DFT results

When Cd2 In3 Mn1 Zn1 (#12) is calculated with r2SCAN meta-GGA, the mean distance from the Mn site to its 12 nearest neighbours is 3.021 Å.
We ran rVV10 on Hf1 Se3 Ta1 Te1 (#156) and found that its lattice constant a is 3.718 Å, its lattice constant c is 12.79 Å, its density is 7.848 g/cm³ and its mean distance to the nearest neighbour is 2.703 Å.
When As3 Ga5 N1 P1 (#1) (P1-ordered, unlike-pair fraction 45%) is calculated with GFN1-xTB (tight binding), the energy relative to the Cm order with 42% unlike pairs is 0.280 meV/atom.
When Au1 Sb1 Sn1 (#216) is calculated with HSE06 hybrid DFT, the energy of formation is 0.00 eV per atom.
When nitrogen (N) (#4) (at a pressure of 4 GPa) is calculated with HSE06+D3(BJ), the volume is 14.6 Å³ per atom.
When Ba1 Hg1 Sn1 (#194) is calculated with HSE06 hybrid DFT, the calculated band gap is 0.00 eV.
We ran MGGAC on Cs2CrClBr5 (I4mm) (spins ferromagnetic) and found that its net moment is 0.23 μB per atom.
When copper(I) tetracyanoborate (CuBC<sub>4</sub>N<sub>4</sub>) (#215) is calculated with LAK (remark: doubtful), the hole mass (harmonic mean over directions) is 4.205 m_e.
We ran MS2 on Mg3 O6 W1 (#146) and found that its energy of formation is -2.66 eV per atom.
When Pt1 S6 Ti1 V1 (#8) (under biaxial strain of -3% in the (010) plane) is calculated with PBEsol+DMFT, the largest lasting moment of a d shell in the paramagnet is 0.910 μB, the largest instantaneous moment of a d shell is 1.918 μB and the mass enhancement of the quasiparticles is 1.793.
When Cu1 La3 (#123) is calculated with DFT (PBEsol), the density of states within about 0.2 eV of the Fermi level is 1.282 states/eV per atom, the mean Fermi velocity is 3.245 10⁵ m/s and the energy relative to the Pnma structure is -0.38 meV/atom.
We ran DFT (PBEsol) on Bi1 Cu2 F4 S2 Sb1 (#38) (remark: doubtful) and found that its hole mass (harmonic mean over directions) is 0.701 m_e.
We ran PET-OMAD-S (machine-learned potential) on C8 Si4 Ta1 Ti1 W2 (#8) and found that its volume is 11.7 Å³ per atom.
We ran r2SCAN+rVV10 on L10 TiRh (under biaxial strain of -2% in the (001) plane) and found that its density of states within about 0.2 eV of the Fermi level is 1.086 states/eV per atom, its mean Fermi velocity is 3.985 10⁵ m/s and its mean in-plane stress, positive in tension is -6.193 GPa.
We ran DFT (PBEsol) on As2 Br1 Ca4 H1 (#166) (R-3m-ordered, unlike-pair fraction 20%) (remark: doubtful: the cell's symmetry or starting geometry may have kept it from a lower structure) and found that its energy relative to the R-3m order with 40% unlike pairs is 213.1 meV/atom.
We ran DFT (PBEsol) on Ga1 Li2 Mn1 Se4 (#10) (ferromagnetic order) and found that its volume is 18.5 Å³ per atom.